DFT results

SOGGA gives Mn6AlGa (P4/mmm, No. 123) a N(E) within ~0.4 eV of E_F of 1.356 states/eV per atom, a spin polarization around the Fermi energy of 16.79 %, a maximum site-projected spin moment of 1.033 μB, a magneto-crystalline anisotropy energy per atom (positive values indicate an easy axis) of -0.068 meV/atom, a uniaxial magnetocrystalline anisotropy constant K_u (positive for easy axis) of -0.962 MJ/m³ and an element-resolved orbital moment for the most magnetic element of 0.005 μB.